Formula & Symmetry & Functional & m$_{e}$* [mₑ] \\
\hline
cubic perovskite RbTaO$_{3}$ & - & DFT-r2SCAN & 0.46 \\
ZnSb2O6 & P-31m & DFT-r2SCAN & 0.26 \\
MgAgAs-type ScAuSn & - & r2SCAN+rVV10 & 0.53 \\
In$_{3}$ICl$_{2}$ & C2/m, No. 12 & r2SCAN+rVV10 & 0.32 \\
Ti$_{2}$PoO$_{6}$ & P$\bar{3}$1m, No. 162 & DFT-r2SCAN & 0.82 \\
NbSe2Br2 & C2/m & DFT-r2SCAN & 0.73 \\
Ni$_{2}$Cr$_{2}$S$_{5}$ & C2/m, No. 12 & DFT-r2SCAN & 2.22 \\
CrSbS$_{3}$ & Pnma, No. 62 & DFT-r2SCAN & 1.21 \\
Si$_{12}$O$_{23}$ & P1, No. 1 & DFT-r2SCAN & 1.08 \\
Ag$_{2}$PtBr$_{6}$ & P$\bar{3}$, No. 147 & r2SCAN+rVV10 & 2.21 \\